Task: estimate the r2SCAN+rVV10 with HSE06 band edges result for a Bi2GeTe4(0001) (R-3m)/strontium titanate (110) (Pm-3m) junction.
Answer: valence band offset ΔE_v (positive if lower in SrTiO3) 1.99 eV

Task: estimate the r2SCAN+rVV10 with HSE06 band edges result for a copper cadmium germanium selenide (001) (I-42m)/SiGe(110) (F-43m) junction.
Answer: valence band offset ΔE_v (positive if lower in SiGe) -0.72 eV and conduction band offset ΔE_c (positive if lower in SiGe) -0.90 eV